compound	symmetry	case	method	remark	result
MgHf2O5	Cmcm	-	PBEsol	-	heat of formation -3.4 eV/atom
tetragonal SrTiO3	I4/mcm	C on the O site (4-fold site), 1 in 24	r2SCAN	-	total spin moment ms of the cell 2 Bohr magnetons; maximum local spin moment 1.078 Bohr magnetons
monoclinic Y2ScGaN4	C2/m	-	r2SCAN	-	separation of the closest pair of atoms 2.207 Å
monazite-type PbSeO4	-	(001) facet, 3.5 Å film	PBEsol	-	electron affinity χ 3.5 eV
rhombohedral RbZn4P3	R-3m	C on the P site (4-fold site), 1 in 12	r2SCAN	-	calculated widest gap in the density of states around EF 0.651 eV; calculated energy gap between occupied and unoccupied states 0.000 eV
tetragonal ScPt2Zn	I-4m2	-	r2SCAN+rVV10	doubtful: it includes the strain energy of another functional's geometry	heat of formation -1.0 eV/atom
tetragonal FePtCu2	P4mm	(110) facet, 3.8 Å film	HSE06	-	calculated energy gap 0.0 eV
tetragonal RbKCaH4	I4mm	neutral H-site vacancy (site 3 of 3), 35-atom cell	r2SCAN	-	average outward breathing displacement of the defect's nearest neighbours -0.019 Å; largest atomic shift in the host crystal 0.134 Å
trigonal SnZrNb2S8	P3m1	Pb on the Sn site, 1 in 4	r2SCAN+D3(BJ)	-	DOS within ~0.4 eV of EF 0.350 states/eV per atom
Ti6Bi2N	P-3m1	neutral O interstitial, 27-atom cell, from the pure elements	MACE-MPA-0 (machine-learned potential)	-	formation enthalpy -4.0 eV
Mg2Pd	I4/mcm	-	PBEsol	-	lowest zone-center optical phonon frequency (negative if imaginary) 109.6 cm^-1
monoclinic Sn2PtS6	C2/m	-	rev-vdW-DF2	-	lowest zone-center optical phonon frequency (negative if imaginary) 64.51 cm^-1
ZrMn2Pd9	P4/mmm	-	BEEF-vdW	-	DOS within ~0.4 eV of EF 0.694 states/eV per atom; spin polarization near the Fermi level 2.62 %; maximum local spin moment 3.885 Bohr magnetons
orthorhombic LaBiO2IBr	Imm2	-	TASK	-	strong-absorption onset (α = 10 μm⁻¹) 4.309 eV; reflectance at 589 nm 13.92 %; real part of the complex refractive index at 589 nm 2.190; optical extinction coefficient at a wavelength of 589 nm 0.000; real part of the complex refractive index at 193 nm 2.435; optical extinction coefficient at a wavelength of 193 nm 1.585
monoclinic B2Al8P2Sb7As	Pm	-	r2SCAN	doubtful: the gap is so narrow that the bands may be crossed or inverted	calculated energy gap 0.1 eV
tetragonal ScZrTaO6	P42nm	(100) facet, 9.6 Å film	HISS+SOC	-	electron affinity χ 3.5 eV
double perovskite Ca2ScSbO6	-	Bi on the Sb site, 1 in 4	r2SCAN	doubtful	substitution energy E_sub 2.9 eV
MgCu2SiS2Te2	Fmm2	-	PBEsol	-	Voigt–Reuss–Hill shear modulus 23.52 GPa; Young's modulus (Voigt–Reuss–Hill average) 62.84 GPa; highest Gamma-point phonon wavenumber of the calculated cell 432.2 cm^-1; isotropic Poisson ratio (VRH) 0.336; polycrystalline longitudinal sound velocity 4.518 km/s; transverse elastic wave velocity in the polycrystal 2.246 km/s
orthorhombic TaMo	Pmmm	(110) facet, 11.7 Å film	HSE06	-	calculated energy gap 0.0 eV
tetragonal Cu2MnSiS4	I-42m	-	HSE06	-	incompressibility 75 GPa
MgCN2	-	(11-20)-cut slab, about 8 Å thick, with Zn for the outermost Mg	PBEsol	-	electron affinity χ 2.7 eV
cubic Ti3Sn	Pm-3m	Ga on the Sn site, 1 in 8	optPBE-vdW	-	DOS within ~0.4 eV of EF 1.500 states/eV per atom
OsRh4	C2/m	-	LDA	-	DOS within ~0.4 eV of EF 1.134 states/eV per atom
hexagonal ZrSe2	P63mc	nanosheet, 2 layers	HSE06+D3	-	mean distance to the closest neighbouring atom 2.685 Å; thickness t measured between outermost atomic centres 9.569 Å; average layer spacing d_avg 6.438 Å